DFT results

DFT (PBEsol) gives orthorhombic BaBrS [Immm, no. 71] (remark: doubtful) a harmonic mean of the directional hole effective masses of 3.205 m₀.
r2SCAN meta-GGA gives rhombohedral ordered MgS$_{0.2}$Se$_{0.2}$Te$_{0.6}$ [R3m, no. 160] (uniaxial strain ∥ [1$\bar{1}$00]: -1.2%) a harmonic mean of the directional hole effective masses of 0.561 m₀, a strain energy E$_{s}$ of 0.596 meV per atom and a σ (uniaxial, tension positive) of -0.522 GPa.
DFT (PBEsol) predicts that Zn6S3Se2Te [R3m] (remark: doubtful: the gap is so narrow that the bands may be inverted) has a harmonic mean of the directional hole effective masses of 0.265 m₀.
rVV10 gives triclinic C$_{10}$H$_{20}$MgO$_{12}$ [P$\bar{1}$, no. 2] (remark: doubtful) a harmonic mean of the directional hole effective masses of 4.319 m₀.
r²SCAN+rVV10 predicts that monoclinic Cl$_{4}$MnSr [P2/m, no. 10] (remark: doubtful) has a harmonic mean of the directional hole effective masses of 1.867 m₀.
r2SCAN meta-GGA gives monoclinic ordered Cs$_{2}$Zn$_{0.5}$Cd$_{0.5}$SbH [Pm, no. 6] (remark: doubtful) a harmonic mean of the directional hole effective masses of 0.408 m₀.
r2SCAN meta-GGA predicts that trigonal Cd$_{5}$MgSe$_{2}$Te$_{4}$ [P3m1, no. 156] has a harmonic mean of the directional hole effective masses of 0.315 m₀, an isotropic shear modulus μ (Hill approximation) of 13.88 GPa, an aggregate Young's modulus Y (VRH) of 37.59 GPa, a c$_{11}$ of 62.52 GPa and a c$_{12}$ of 35.71 GPa.
r2SCAN meta-GGA predicts that tetragonal As$_{2}$KMg$_{4}$P [P4/mmm, no. 123] (at 2 gigapascals) has a harmonic mean of the directional hole effective masses of 0.605 m₀.
DFT (PBEsol) predicts that vacancy-ordered double perovskite rubidium chloroplatinate (-0.5% biaxial strain parallel to (001)) (remark: doubtful) has a harmonic mean of the directional hole effective masses of 2.545 m₀.
DFT (PBEsol) predicts that orthorhombic Hf$_{3}$NiPt$_{2}$Si$_{3}$ [Imm2, no. 44] has a harmonic mean of the directional hole effective masses of 0.741 m₀.
DFT-LDA predicts that orthorhombic Cd$_{2}$Pb$_{3}$S$_{3}$Se$_{2}$ [Imm2, no. 44] has a harmonic mean of the directional hole effective masses of 1.629 m₀.
r2SCAN meta-GGA gives trigonal Ca$_{3}$O$_{14}$Sc$_{3}$Sn$_{2}$Ta [P321, no. 150] (at 6 gigapascals) a harmonic mean of the directional hole effective masses of 1.721 m₀.
r2SCAN meta-GGA gives rhombohedral AlB$_{2}$Ga$_{2}$P$_{5}$ [R3m, no. 160] (uniaxial strain ∥ [0001]: +2%, transverse dimensions constant) a harmonic mean of the directional hole effective masses of 0.314 m₀, a strain energy E$_{s}$ of 5.312 meV per atom and a σ (uniaxial, tension positive) of 5.041 GPa.
DFT (PBEsol) predicts that tetragonal CIn$_{2}$S [I$\bar{4}$2d, no. 122] has a harmonic mean of the directional hole effective masses of 0.169 m₀ and a median photon energy hν for optical transitions of 4.381 eV.
EV93 predicts that hexagonal AgCuO$_{4}$Y$_{2}$ [P$\bar{6}$m2, no. 187] (remark: doubtful) has a harmonic mean of the directional hole effective masses of 4.285 m₀.
DFT-LDA predicts that orthorhombic barium orthothiosilicate [Ama2, no. 40] (cell parameters taken from Sr$_{2}$SiS$_{4}$) (remark: doubtful) has a harmonic mean of the directional hole effective masses of 0.686 m₀.